Computed values

| formula | system | theory | remark | result |
|---|---|---|---|---|
| H2O adsorbed at the a-Si3N4 surface with 4.3 nm⁻² NH2 and 4.3 nm⁻² NH | 0.86 intact molecules per nm² | CCSD(T)-corrected RPA+rSE//r2SCAN+rVV10 | not checked against measurements; one small patch, and a learned potential made the glass; the surface is metastable, as it has a lower form | energy of adsorption, negative when adsorption is favorable -0.68 eV |
| gas-phase reaction Al(dmap)(CH3)2 → Al(CH3NCH2CH(CH3)O)(CH3)2 + CH3 | dmap: 1-dimethylamino-2-propoxide | a collision-limit estimate on ωB97M-V//PBE0-D3(BJ) with Lindemann falloff | not checked against measurements | decadic logarithm of the maximum rate coefficient in s⁻¹ at 300 °C in 100 Pa of N2 -10.3 |